{"compound": "non-crystalline In-Zn oxide of metal composition In:Zn = 1:3", "system": "O atom (bonded to 4 Zn at 1.89 to 2.04 Å), no defects, quench #7", "method": "LAK on r2SCAN geometries", "remark": "such values missed their lab check; a learned potential made the glass", "quadrupole coupling C_Q of ¹⁷O [MHz]": 3.55}
{"compound": "gaseous SiHF", "system": "name: fluorosilylene", "method": "G0W0@ωB97X-D3(BJ)//ωB97X-D3(BJ)", "binding energy of occupied level 1 (counted from the highest, with levels of like energy grouped) [eV]": 9.8, "binding energy of occupied level 2 (counted from the highest, with levels of like energy grouped) [eV]": 14.7, "binding energy of occupied level 3 (counted from the highest, with levels of like energy grouped) [eV]": 16.0, "binding energy of occupied level 4 (counted from the highest, with levels of like energy grouped) [eV]": 16.3, "binding energy of occupied level 5 (counted from the highest, with levels of like energy grouped) [eV]": 18.8}
{"compound": "Ta2O5 (amorphous) contacted on both sides by TiN(001)", "system": "N atom (bonded to 1 Ta at 2.11 Å and 5 Ti at 2.12 to 2.18 Å; in the electrode's outer plane) in a stack", "method": "PBEsol ΔSCF on r2SCAN geometries", "remark": "atoms' shifts narrowly missed their lab check; one small model of the interface", "core-level N 1s binding energy (from the Fermi level, calibrated to one measured line) [eV]": 397.74, "core-level N 1s binding-energy shift (relative to the mean line inside the electrode) [eV]": 0.36, "initial-state part of the N 1s shift (relative to the mean line inside the electrode) [eV]": 0.28, "final-state (screening) part of the N 1s shift (relative to the mean line inside the electrode) [eV]": 0.08}
{"compound": "w-aluminium nitride", "system": "nitrogen-site arsenic, charge state +2, 2 unpaired electrons", "method": "r2SCAN + T-matrix", "remark": "not checked against measurements; the defect's scattering is probably a little low; a charged defect's resonance can depend on the cell's size; leaves out scattering by the defect's spin or reorientation; rough, as its electronic state depends on the k-points", "lowest resonant phonon-scattering frequency (sharp or broad, from the scattering phase shifts) [THz]": 3.2}